Calculated properties

At the DFT-HSE06 level, RhSi3Tb (space group I4mm) shows an intrinsic charge-carrier density (ni, 300 K) of 3.7e+21 cm⁻³, an intrinsic charge-carrier density (ni, 600 K) of 3.7e+21 cm⁻³ and an intrinsic charge-carrier density (ni, 900 K) of 3.8e+21 cm⁻³.

At the r2SCAN+SOC level, Ni4Sb4Ti3 (space group I-42m) (remark: The undoped crystal's own electrons and holes change the coefficient by 10 μV/K or more up to 10¹⁸ per cm³ at 600 K and up to 10²⁰ at 900 K, and the second set's often at heavier doping and lower temperature too. Those values, of which some even have their sign reversed, hang on the gap, and on giving electrons and holes the same relaxation time. HSE06 gives these bands a gap of 0.81 eV) shows an intrinsic charge-carrier density (ni, 600 K) of 3.6e+17 cm⁻³ and an intrinsic charge-carrier density (ni, 900 K) of 7.8e+18 cm⁻³.

According to HSE06+SOC, HgZnSeS (space group R3m) has an intrinsic charge-carrier density (ni, 900 K) of 1.5e+16 cm⁻³.

According to r2SCAN+SOC, AgInS4Zn2 (space group I-42m) has an intrinsic charge-carrier density (ni, 900 K) of 4.6e+15 cm⁻³.

According to HSE06+SOC, CuAu-type In0.5Ga0.5P has an intrinsic charge-carrier density (ni, 900 K) of 4.5e+14 cm⁻³.

At the HSE06+SOC level, Ag2CdSnTe4 (space group I-42m) shows an intrinsic charge-carrier density (ni, 300 K) of 1e+15 cm⁻³, an intrinsic charge-carrier density (ni, 600 K) of 1.7e+17 cm⁻³ and an intrinsic charge-carrier density (ni, 900 K) of 1.6e+18 cm⁻³.

At the r2SCAN+SOC level, O5Se2Ti2Y2 (space group I4/mmm) (remark: The undoped crystal's own electrons and holes change the coefficient by 10 μV/K or more up to 10¹⁹ per cm³ at 600 K and up to 10²⁰ at 900 K, and the second set's often at heavier doping and lower temperature too. Those values, of which some even have their sign reversed, hang on the gap, and on giving electrons and holes the same relaxation time. r2SCAN usually makes a gap too narrow. HSE06 gives these bands a gap of 1.13 eV) shows an intrinsic charge-carrier density (ni, 300 K) of 1.6e+16 cm⁻³, an intrinsic charge-carrier density (ni, 600 K) of 2.3e+18 cm⁻³ and an intrinsic charge-carrier density (ni, 900 K) of 1.7e+19 cm⁻³.

At the r2SCAN+SOC level, ordered HgTe0.25S0.75 (space group Pmn21) (remark: The undoped crystal's own electrons and holes change the coefficient by 10 μV/K or more up to 10¹⁹ per cm³ at 300 K, up to 10²⁰ at 600 K and up to 10²⁰ at 900 K, and the second set's often at heavier doping and lower temperature too. Those values, of which some even have their sign reversed, hang on the gap, and on giving electrons and holes the same relaxation time. r2SCAN usually makes a gap too narrow) shows an intrinsic charge-carrier density (ni, 300 K) of 1.6e+18 cm⁻³, an intrinsic charge-carrier density (ni, 600 K) of 5.6e+18 cm⁻³ and an intrinsic charge-carrier density (ni, 900 K) of 1.3e+19 cm⁻³.

According to r2SCAN+SOC, Ag2HgSiTeS3 (space group Cm) (remark: The undoped crystal's own electrons and holes change the coefficient by 10 μV/K or more up to 10¹⁸ per cm³ at 600 K and up to 10¹⁹ at 900 K, and the second set's often at heavier doping and lower temperature too. Those values, of which some even have their sign reversed, hang on the gap, and on giving electrons and holes the same relaxation time. r2SCAN usually makes a gap too narrow. HSE06 gives these bands a gap of 1.09 eV) has an intrinsic charge-carrier density (ni, 300 K) of 2.3e+14 cm⁻³, an intrinsic charge-carrier density (ni, 600 K) of 1.6e+17 cm⁻³ and an intrinsic charge-carrier density (ni, 900 K) of 1.9e+18 cm⁻³.

According to r2SCAN+SOC, Ba3CaSr2Te6 (space group C2/m) has an intrinsic charge-carrier density (ni, 900 K) of 2.3e+15 cm⁻³.

At the r2SCAN+SOC level, magnesium sesquicarbide (Mg2C3) (space group C2/m) shows an intrinsic charge-carrier density (ni, 900 K) of 1.4e+15 cm⁻³.

According to r2SCAN+SOC, BiS6Sc3 (space group P21/m) has an intrinsic charge-carrier density (ni, 900 K) of 1.8e+16 cm⁻³.

According to r2SCAN+SOC, NaCl-type dysprosium phosphide (remark: The undoped crystal's own electrons and holes change the coefficient by 10 μV/K or more up to 10²⁰ per cm³ at 300 K, up to 10²¹ at 600 K and up to 10²¹ at 900 K, and the second set's often at heavier doping and lower temperature too. Those values, of which some even have their sign reversed, hang on the overlap, and on giving electrons and holes the same relaxation time. r2SCAN can close a real gap. In the DFT code and without spin-orbit coupling, HSE06 gives these bands no gap) has an intrinsic charge-carrier density (ni, 300 K) of 3.1e+20 cm⁻³, an intrinsic charge-carrier density (ni, 600 K) of 3.3e+20 cm⁻³ and an intrinsic charge-carrier density (ni, 900 K) of 3.6e+20 cm⁻³.

At the DFT-HSE06 level, AlGeSm (space group I41md) shows an intrinsic charge-carrier density (ni, 300 K) of 4e+19 cm⁻³, an intrinsic charge-carrier density (ni, 600 K) of 8.5e+19 cm⁻³ and an intrinsic charge-carrier density (ni, 900 K) of 1.7e+20 cm⁻³.

At the r2SCAN+SOC level, ordered Hg0.75Zn0.25S (space group P-43m) (remark: The undoped crystal's own electrons and holes change the coefficient by 10 μV/K or more up to 10¹⁹ per cm³ at 600 K and up to 10¹⁹ at 900 K, and the second set's often at heavier doping and lower temperature too. Those values, of which some even have their sign reversed, hang on the gap, and on giving electrons and holes the same relaxation time. r2SCAN usually makes a gap too narrow. HSE06 gives these bands a gap of 1.04 eV) shows an intrinsic charge-carrier density (ni, 300 K) of 1.9e+15 cm⁻³, an intrinsic charge-carrier density (ni, 600 K) of 3.1e+17 cm⁻³ and an intrinsic charge-carrier density (ni, 900 K) of 2.3e+18 cm⁻³.

According to HSE06+SOC, As2Cs2Sn (space group Ibam) has an intrinsic charge-carrier density (ni, 900 K) of 5.7e+15 cm⁻³.

At the HSE06+SOC level, ZnSc2S4 (space group Fd-3m) shows an intrinsic charge-carrier density (ni, 900 K) of 3.9e+15 cm⁻³.

According to r2SCAN+SOC, Au3RbSe2 (space group P-3m1) has an intrinsic charge-carrier density (ni, 900 K) of 1.5e+16 cm⁻³.

According to HSE06+SOC, InGa7As8 (space group F-43m) has an intrinsic charge-carrier density (ni, 600 K) of 4.6e+14 cm⁻³ and an intrinsic charge-carrier density (ni, 900 K) of 2.4e+16 cm⁻³.

According to HSE06+SOC, BiSTe (space group C2/m) has an intrinsic charge-carrier density (ni, 300 K) of 1.9e+19 cm⁻³, an intrinsic charge-carrier density (ni, 600 K) of 3.5e+19 cm⁻³ and an intrinsic charge-carrier density (ni, 900 K) of 6.4e+19 cm⁻³.

According to r2SCAN+SOC, ordered Ga0.25Al0.75As (space group P-43m) has an intrinsic charge-carrier density (ni, 900 K) of 5.2e+15 cm⁻³.

According to r2SCAN+SOC, Ag2In2SeTe3 (space group C2) (remark: The undoped crystal's own electrons and holes change the coefficient by 10 μV/K or more up to 10¹⁸ per cm³ at 600 K and up to 10¹⁹ at 900 K, and the second set's often at heavier doping and lower temperature too. Those values, of which some even have their sign reversed, hang on the gap, and on giving electrons and holes the same relaxation time. r2SCAN usually makes a gap too narrow. HSE06 gives these bands a gap of 0.79 eV) has an intrinsic charge-carrier density (ni, 300 K) of 1.1e+15 cm⁻³, an intrinsic charge-carrier density (ni, 600 K) of 1.7e+17 cm⁻³ and an intrinsic charge-carrier density (ni, 900 K) of 1.3e+18 cm⁻³.

According to HSE06+SOC, rock-salt YP (space group Fm-3m) has an intrinsic charge-carrier density (ni, 300 K) of 1.4e+20 cm⁻³, an intrinsic charge-carrier density (ni, 600 K) of 1.6e+20 cm⁻³ and an intrinsic charge-carrier density (ni, 900 K) of 1.8e+20 cm⁻³.

According to r2SCAN+SOC, Ba3Cu2Mg2P4 (space group P-3m1) (remark: The undoped crystal's own electrons and holes change the coefficient by 10 μV/K or more up to 10¹⁸ per cm³ at 300 K, up to 10¹⁹ at 600 K and up to 10²⁰ at 900 K, and the second set's often at heavier doping and lower temperature too. Those values hang on the gap, and on giving electrons and holes the same relaxation time. r2SCAN usually makes a gap too narrow. HSE06 gives these bands a gap of 0.72 eV) has an intrinsic charge-carrier density (ni, 300 K) of 2.4e+17 cm⁻³, an intrinsic charge-carrier density (ni, 600 K) of 7.2e+18 cm⁻³ and an intrinsic charge-carrier density (ni, 900 K) of 2.8e+19 cm⁻³.

At the HSE06+SOC level, Cd4S2SeTe (space group I-42m) shows an intrinsic charge-carrier density (ni, 900 K) of 2.8e+15 cm⁻³.

According to r2SCAN+SOC, BiInTe3 (space group P21/m) (remark: The undoped crystal's own electrons and holes change the coefficient by 10 μV/K or more up to 10¹⁹ per cm³ at 300 K, up to 10²⁰ at 600 K and up to 10²⁰ at 900 K, and the second set's often at heavier doping and lower temperature too. Those values, of which some even have their sign reversed, hang on the gap, and on giving electrons and holes the same relaxation time. r2SCAN usually makes a gap too narrow. HSE06 gives these bands a gap of 0.24 eV) has an intrinsic charge-carrier density (ni, 300 K) of 1.7e+18 cm⁻³, an intrinsic charge-carrier density (ni, 600 K) of 1.7e+19 cm⁻³ and an intrinsic charge-carrier density (ni, 900 K) of 4.7e+19 cm⁻³.

At the r2SCAN+SOC level, BaCu2SiTe4 (space group I222) (remark: The undoped crystal's own electrons and holes change the coefficient by 10 μV/K or more up to 10¹⁹ per cm³ at 300 K, up to 10¹⁹ at 600 K and up to 10²⁰ at 900 K, and the second set's often at heavier doping and lower temperature too. Those values, of which some even have their sign reversed, hang on the gap, and on giving electrons and holes the same relaxation time. r2SCAN usually makes a gap too narrow. HSE06 gives these bands a gap of 0.59 eV) shows an intrinsic charge-carrier density (ni, 300 K) of 1.1e+18 cm⁻³, an intrinsic charge-carrier density (ni, 600 K) of 7.1e+18 cm⁻³ and an intrinsic charge-carrier density (ni, 900 K) of 1.8e+19 cm⁻³.

According to HSE06+SOC, MgN2Zn2 (space group P-3m1) has an intrinsic charge-carrier density (ni, 900 K) of 5e+15 cm⁻³.

According to r2SCAN+SOC, CuBS2 (space group P21) (remark: The undoped crystal's own electrons and holes change the coefficient by 10 μV/K or more up to 10¹⁸ per cm³ at 900 K, and the second set's often at heavier doping and lower temperature too. Those values hang on the gap, and on giving electrons and holes the same relaxation time. r2SCAN usually makes a gap too narrow. HSE06 gives these bands a gap of 1.96 eV) has an intrinsic charge-carrier density (ni, 600 K) of 4.4e+15 cm⁻³ and an intrinsic charge-carrier density (ni, 900 K) of 3.9e+17 cm⁻³.

According to r2SCAN+SOC, As2LaO2YZn2 (space group P4mm) (remark: The undoped crystal's own electrons and holes change the coefficient by 10 μV/K or more up to 10¹⁸ per cm³ at 900 K, and the second set's often at heavier doping and lower temperature too. Those values hang on the gap, and on giving electrons and holes the same relaxation time. r2SCAN usually makes a gap too narrow. HSE06 gives these bands a gap of 1.48 eV) has an intrinsic charge-carrier density (ni, 600 K) of 1.2e+15 cm⁻³ and an intrinsic charge-carrier density (ni, 900 K) of 8.3e+16 cm⁻³.

At the HSE06+SOC level, ordered SnTe0.75Se0.25 (space group Cmmm) shows an intrinsic charge-carrier density (ni, 300 K) of 3.8e+18 cm⁻³, an intrinsic charge-carrier density (ni, 600 K) of 1e+19 cm⁻³ and an intrinsic charge-carrier density (ni, 900 K) of 2.4e+19 cm⁻³.

According to HSE06+SOC, hexagonal Laves phase Al2Hf has an intrinsic charge-carrier density (ni, 300 K) of 4.2e+20 cm⁻³, an intrinsic charge-carrier density (ni, 600 K) of 5.7e+20 cm⁻³ and an intrinsic charge-carrier density (ni, 900 K) of 7.6e+20 cm⁻³.